Q: What does transition-state theory on HSE06-D3(BJ)//r2SCAN+rVV10 give for the reaction O-H* + Mo(NtBu)2(NMe2)2 → O-Mo(NtBu)2(NMe2)* + HNMe2 (Mo(NtBu)2(NMe2)2 = bis(tert-butylimido)bis(dimethylamido)molybdenum) on OH-terminated a-WO$_{3}$ (4.1 OH/nm²) as a model for tungsten native oxide (in-plane cell area 1.46 nm², pressure of the gas 10 Pa) (remark: r2SCAN+rVV10 missed its lab check on sticking probabilities; a structure isn't fully relaxed; an upper limit; no saddle was found; one patch of a glass that a learned potential made; other bonds change too; the product isn't quite the equation's)?
A: The log10(net TOF / s⁻¹) at 150 °C, without competing reactions is 4.2, the log10(net TOF / s⁻¹) at 250 °C, without competing reactions is 4.1, the log10(net TOF / s⁻¹) at 350 °C, without competing reactions is 4.1 and the log10(net TOF / s⁻¹) at 450 °C, without competing reactions is 4.0.

Q: What does transition-state theory on r2SCAN+rVV10 give for the reaction [C4H12NSi]* + Mo(PhEt)2 → [C4H12NSi]Mo(PhEt)* + PhEt (Mo(PhEt)2 = bis(ethylbenzene)molybdenum) at a full inhibitor layer of bis(dimethylamino)dimethylsilane (bound by SiMe2(NMe2)2 + H* → SiC4H12N* + C2H7N; 1.8 per nm²), less one molecule per cell, on a-Al$_{2}$O$_{3}$ with a surface OH coverage of 7.2 per nm² (in-plane cell area 1.11 nm², pressure of the gas 10 Pa) (remark: not checked against measurements; crowded by its periodic images; from a constrained structure, not a true saddle; one patch of a glass that a learned potential made; the slab has a lower form; with estimated vibrations)?
A: The log10(net TOF / s⁻¹) at 150 °C, without competing reactions is -24.5, the log10(net TOF / s⁻¹) at 250 °C, without competing reactions is -19.8 and the log10(net TOF / s⁻¹) at 350 °C, without competing reactions is -17.0.

Q: What does transition-state theory on r2SCAN+rVV10 give for the reaction Ru(cymene)(chd) → C16H21Ru* + H* (by C-H scission; Ru(cymene)(chd) = (1,3-cyclohexadiene)(p-cymene)ruthenium) at a full inhibitor layer of acetylacetone (enol) (bound by Hacac → C5H7O2* + ½ H2; 2.5 per nm²) on bare Ru(0001) (1.57 nm² cell, gas at 10 Pa) (remark: not checked against measurements; a by-product's leaving isn't counted; a spectator ligand has slipped on or left its metal; assumes that the H is carried off; other bonds change too; the inhibitors move aside, over an unknown barrier; with estimated vibrations)?
A: The log10(net TOF / s⁻¹) at 150 °C, without competing reactions is -12.1, the log10(net TOF / s⁻¹) at 250 °C, without competing reactions is -10.4 and the log10(net TOF / s⁻¹) at 350 °C, without competing reactions is -9.1.

Task: estimate the transition-state theory on ωB97M-V//r2SCAN+rVV10 result for the reaction N-H* + Ru(EtCp)2 → N-Ru(EtCp)* + EtCpH (Ru(EtCp)2 = bis(ethylcyclopentadienyl)ruthenium) at a full inhibitor layer of acetic acid (bound by AcOH + NH2* → C2H3O2* + NH3; 4.3 per nm²) on amorphous Si$_{3}$N$_{4}$ surface with 4.3 NH$_{2}$ nm⁻² and 4.3 NH nm⁻² (in-plane cell area 1.16 nm², pressure of the gas 10 Pa) (remark: not checked against measurements; a spectator ligand has slipped on or left its metal; its edge-sharing tetrahedra may be unusually reactive; one patch of a glass that a learned potential made; the slab has a lower form; with estimated vibrations).
Answer: log10(net TOF / s⁻¹) at 150 °C, without competing reactions -30.3, log10(net TOF / s⁻¹) at 250 °C, without competing reactions -24.8 and log10(net TOF / s⁻¹) at 350 °C, without competing reactions -21.1

Task: estimate the transition-state theory on r2SCAN+rVV10 result for the reaction [C4H10O3P]* + Mo(CO)6 → [C4H10O3P]Mo(CO)5* + CO at a full inhibitor layer of butylphosphonic acid (bound by BuPO3H2 + OH* → PC4H10O3* + H2O; 3.4 per nm²) on a-SiO$_{2}$ with a surface OH coverage of 4.1 per nm² (in-plane cell area 1.45 nm², pressure of the gas 10 Pa) (remark: not checked against measurements; an unconfirmed saddle; one patch of a glass that a learned potential made; the separated products may be too high; the slab has a lower form; with estimated vibrations).
Answer: log10(net TOF / s⁻¹) at 150 °C, without competing reactions -8.1, log10(net TOF / s⁻¹) at 250 °C, without competing reactions -6.4 and log10(net TOF / s⁻¹) at 350 °C, without competing reactions -5.3

Q: What does transition-state theory on rev-vdW-DF2//r2SCAN+rVV10 give for the reaction Mo(CO)6 → Mo(CO)5* + CO* at a full inhibitor layer of 1,3-dimethylimidazol-2-ylidene (bound by IMe → C5H7N2* + ½ H2; 2.6 per nm²), less one molecule per cell, on bare Mo(110) surface (in-plane cell area 1.54 nm², pressure of the gas 10 Pa) (remark: not checked against measurements; from a constrained structure, not a true saddle; with estimated vibrations)?
A: The log10(net TOF / s⁻¹) at 150 °C, without competing reactions is 4.2, the log10(net TOF / s⁻¹) at 250 °C, without competing reactions is 4.2 and the log10(net TOF / s⁻¹) at 350 °C, without competing reactions is 4.1.

Q: What does transition-state theory on optB88-vdW//r2SCAN+rVV10 give for the reaction [C5H13O2Si]* + Ru(tmm)(CO)3 → [C5H13O2Si]Ru(tmm)(CO)2* + CO (Ru(tmm)(CO)3 = tricarbonyl(trimethylenemethane)ruthenium) at a full inhibitor layer of trimethoxy(propyl)silane (bound by Si(nPr)(OMe)3 + H* → SiC5H13O2* + CH4O; 1.8 per nm²), less one molecule per cell, on O-terminated TiN(111) with 1 ML O on the sites of the next N layer and H on 1/3 of the O atoms (in-plane cell area 1.62 nm², pressure of the gas 10 Pa) (remark: not checked against measurements; with estimated vibrations)?
A: The log10(net TOF / s⁻¹) at 150 °C, without competing reactions is -10.7, the log10(net TOF / s⁻¹) at 250 °C, without competing reactions is -8.7 and the log10(net TOF / s⁻¹) at 350 °C, without competing reactions is -7.4.

Q: What does transition-state theory on rev-vdW-DF2//r2SCAN+rVV10 give for the reaction MoO2Cl2 → MoO2Cl2* (between the inhibitors) at a full inhibitor layer of pyridine (bound by pyridine → C5H4N* + ½ H2; 4.7 per nm²) on bare W(110) (1.48 nm² cell, gas at 10 Pa) (remark: not checked against measurements; from a constrained structure, not a true saddle; the adsorbed precursor is ionized, so this holds only at about one per cell; the inhibitors move aside, over an unknown barrier; the product can fall back, so it assumes a further step that takes 1 s; the top may be a constrained point on the way into the layer; with estimated vibrations)?
A: The log10(net TOF / s⁻¹) at 250 °C, without competing reactions is -5.8, the log10(net TOF / s⁻¹) at 400 °C, without competing reactions is -7.7 and the log10(net TOF / s⁻¹) at 550 °C, without competing reactions is -8.8.

Q: What does transition-state theory on r2SCAN+rVV10 give for the reaction Hf(OiPr)4 → C12H27HfO4* + H* (by C-H scission; Hf(OiPr)4 = tetraisopropoxohafnium) at a full inhibitor layer of butanethiol (bound by BuSH → C4H9S* + ½ H2; 6.1 per nm²) on bare Cu(111) surface (in-plane cell area 1.48 nm², pressure of the gas 10 Pa) (remark: not checked against measurements; a surface atom is drawn up, over an unknown barrier; from a constrained structure, not a true saddle; the final products' energy is unknown; with estimated vibrations)?
A: The log10(net TOF / s⁻¹) at 150 °C, without competing reactions is -39.5, the log10(net TOF / s⁻¹) at 250 °C, without competing reactions is -32.8 and the log10(net TOF / s⁻¹) at 350 °C, without competing reactions is -28.2.

Task: estimate the transition-state theory on HSE06-D3(BJ)//r2SCAN+rVV10 result for the reaction O-H* + MoO2Cl2 → O-MoO2Cl* + HCl on amorphous TiO2 with 4.1 OH per nm² (1.46 nm² cell, gas at 10 Pa) (remark: r2SCAN+rVV10 missed its lab check on sticking probabilities; a higher saddle may lie on the way; one patch of a glass that a learned potential made).
Answer: log10(net TOF / s⁻¹) at 150 °C, without competing reactions 4.3, log10(net TOF / s⁻¹) at 250 °C, without competing reactions 4.2, log10(net TOF / s⁻¹) at 350 °C, without competing reactions 4.2 and log10(net TOF / s⁻¹) at 450 °C, without competing reactions 4.1

Q: What does transition-state theory on rev-vdW-DF2//r2SCAN+rVV10 give for the reaction Hf(NMe2)4 → Hf(NMe2)3* + NMe2* (Hf(NMe2)4 = tetrakis(dimethylamido)hafnium) at a full inhibitor layer of butylphosphonic acid (bound by BuPO3H2 + OH* → PC4H10O3* + H2O; 5.6 per nm²) on Cu$_{2}$O(100) with bridging OH at an areal density of 5.6/nm², standing in for copper's native oxide (in-plane cell area 1.43 nm², pressure of the gas 10 Pa) (remark: not checked against measurements; a surface atom is drawn up, over an unknown barrier; an inhibitor lifts off the surface, over an unknown barrier; from a constrained structure, not a true saddle; includes a rearrangement of the surface; its electronic state is in doubt; the final products' energy is unknown; with estimated vibrations)?
A: The log10(net TOF / s⁻¹) at 150 °C, without competing reactions is -70.4, the log10(net TOF / s⁻¹) at 250 °C, without competing reactions is -57.9 and the log10(net TOF / s⁻¹) at 350 °C, without competing reactions is -49.4.

Task: estimate the transition-state theory on optB88-vdW//r2SCAN+rVV10 result for the reaction Ru(tmm)(CO)3 → C7H5O3Ru* + H* (by C-H scission; Ru(tmm)(CO)3 = tricarbonyl(trimethylenemethane)ruthenium) at a full inhibitor layer of ethanol (bound by EtOH → C2H5O* + ½ H2; 5.4 per nm²) on bare Co(0001) surface (in-plane cell area 1.47 nm², pressure of the gas 10 Pa) (remark: not checked against measurements; an unconfirmed saddle; assumes that the H is carried off; the inhibitors move aside, over an unknown barrier; with estimated vibrations).
Answer: log10(net TOF / s⁻¹) at 150 °C, without competing reactions -14.4, log10(net TOF / s⁻¹) at 250 °C, without competing reactions -12.0 and log10(net TOF / s⁻¹) at 350 °C, without competing reactions -10.3

Q: What does transition-state theory on rev-vdW-DF2//r2SCAN+rVV10 give for the reaction MoO2Cl2 → MoO2Cl* + Cl* on bare tetragonal W2N(001), of the β-Mo2N type (1.46 nm² cell, gas at 10 Pa) (remark: this method missed its lab check on sticking probabilities; a lower path may exist; its electronic state is in doubt; the product can fall back, so it assumes a further step that takes 1 s; the product is barely a minimum; the slab has a lower form)?
A: The log10(net TOF / s⁻¹) at 150 °C, without competing reactions is -4.5, the log10(net TOF / s⁻¹) at 250 °C, without competing reactions is -3.5, the log10(net TOF / s⁻¹) at 350 °C, without competing reactions is -2.8 and the log10(net TOF / s⁻¹) at 450 °C, without competing reactions is -2.4.

Q: What does transition-state theory on optB88-vdW//r2SCAN+rVV10 give for the reaction O-H* + Ru(EtCp)2 → O-Ru(EtCp)* + EtCpH (Ru(EtCp)2 = bis(ethylcyclopentadienyl)ruthenium) at a full inhibitor layer of acetic acid (bound by AcOH + OH* → C2H3O2* + H2O; 4.5 per nm²), less one molecule per cell, on hydroxylated monoclinic ZrO2(-111), with 4.5 bridging OH per nm² (1.33 nm² cell, gas at 10 Pa) (remark: not checked against measurements; with estimated vibrations)?
A: The log10(net TOF / s⁻¹) at 150 °C, without competing reactions is -21.3, the log10(net TOF / s⁻¹) at 250 °C, without competing reactions is -17.3 and the log10(net TOF / s⁻¹) at 350 °C, without competing reactions is -14.8.

Q: What does transition-state theory on r2SCAN+rVV10 give for the reaction O-H* + Hf(MeCp)2Me(OMe) → O-Hf(MeCp)2Me* + MeOH (Hf(MeCp)2Me(OMe) = methoxo(methyl)bis(methylcyclopentadienyl)hafnium) at a full inhibitor layer of acetylacetone (enol) (bound by Hacac + OH* → C5H7O2* + H2O; 3.3 per nm²) on a-HfO$_{2}$ with a surface OH coverage of 6.7 per nm² (in-plane cell area 1.19 nm², pressure of the gas 10 Pa) (remark: not checked against measurements; a higher saddle may lie on the way; a lower path may exist; a spectator ligand has slipped on or left its metal; a surface atom is drawn up, over an unknown barrier; an unconfirmed saddle; one patch of a glass that a learned potential made; with estimated vibrations)?
A: The log10(net TOF / s⁻¹) at 150 °C, without competing reactions is -35.7, the log10(net TOF / s⁻¹) at 250 °C, without competing reactions is -29.6 and the log10(net TOF / s⁻¹) at 350 °C, without competing reactions is -25.5.

Q: What does transition-state theory on rev-vdW-DF2//r2SCAN+rVV10 give for the reaction N-H* + Ru(EtCp)(NC4H4) → N-Ru(EtCp)* + pyrrole (Ru(EtCp)(NC4H4) = (ethylcyclopentadienyl)(pyrrolyl)ruthenium) on AlN(0001) with a mixed 3:1 NH$_{2}$:NH$_{3}$ termination, one group on every top Al atom (in-plane cell area 1.00 nm², pressure of the gas 10 Pa) (remark: this method missed its lab check on sticking probabilities; a higher saddle may lie on the way; other bonds change too; the polar slab has an unscreened field)?
A: The log10(net TOF / s⁻¹) at 150 °C, without competing reactions is -18.3, the log10(net TOF / s⁻¹) at 250 °C, without competing reactions is -14.9, the log10(net TOF / s⁻¹) at 350 °C, without competing reactions is -12.5 and the log10(net TOF / s⁻¹) at 450 °C, without competing reactions is -10.8.